- C₆H₁₂Cl₆N₈O₂P₆ (space group P1̄, triclinic): r2SCAN+rVV10 elastic tensor component C44 4.8 GPa, elastic tensor component C55 8.9 GPa, elastic tensor component C66 3.8 GPa, elastic tensor component C14 -0.5 GPa, elastic tensor component C15 -0.7 GPa, elastic tensor component C16 0.8 GPa
- In4AlS6 (space group Cc): r2SCAN+rVV10 elastic tensor component C46 -1.6 GPa
- In₅Sn₄Bi (space group P4/mmm, tetragonal): r2SCAN elastic tensor component C11 56.6 GPa, elastic tensor component C12 44.0 GPa, elastic tensor component C13 42.4 GPa, elastic tensor component C33 50.3 GPa, elastic tensor component C44 13.3 GPa, elastic tensor component C66 2.0 GPa
- C₇H₆N₆O₆ (space group P1̄, triclinic): r2SCAN+rVV10 elastic tensor component C44 10.5 GPa, elastic tensor component C55 14.0 GPa, elastic tensor component C66 7.2 GPa, elastic tensor component C14 2.2 GPa, elastic tensor component C15 13.7 GPa, elastic tensor component C16 5.1 GPa